Calculated properties

formula & space group & case & theory & result & lab value \\
\hline
La3MnPO3Te & P4/nmm & - & HSE06 & site magnetic moment (max.) 4.10 Bohr magnetons; magnetization 0.00 T & - \\
TiSbTe₄ & P3 & - & r2SCAN+rVV10 & V/N 30.8 Å³/atom & - \\
La₃O₄ & P-3m1 & - & r²SCAN & V/N 17.7 Å³/atom & - \\
MgF₂ & P6₃/mmc & spin polarization neglected & r²SCAN & formation energy -3.42 eV/atom & MgF2 (P42/mnm): formation enthalpy -3.809 eV/atom (single crystal, 298 K) \\
Fe8Sn & R-3 & - & r²SCAN & shear modulus 65 GPa; E-modulus 172 GPa & - \\
SrSc₂O₂ & I4/mmm & - & r²SCAN & site magnetic moment (max.) 0.09 Bohr magnetons; magnetization 0.00 T; Fermi-level spin polarization magnitude 0.00 % & - \\
Rh₄SbTe₃ & P1 & - & r²SCAN & V/N 20.3 Å³/atom & - \\
ZnPtO₂ & Pc & - & r²SCAN & formation energy -1.00 eV/atom & - \\